With DFT (PBEsol), we obtain for cubic PbTaSbO$_{6}$ (F$\bar{4}$3m, #216) a cell volume per atom of 14 Å^3/atom.